Computed values

PBE run on ordered Ge2.5Si0.5N4 [No. 166], neutral nitrogen-site vacancy (next to 4 Ge), 28-atom simulation cell finished: calculated widest gap near the Fermi level = 0.685 eV, calculated gap between filled and empty levels = 0.000 eV
PBEsol run on c-boron arsenide, neutral arsenic on the boron site, 54-atom simulation cell finished: calculated widest gap near the Fermi level = 0.371 eV, calculated gap between filled and empty levels = 0.000 eV [expt.: undoped BAs (zincblende, F-43m): band gap 1.82 eV]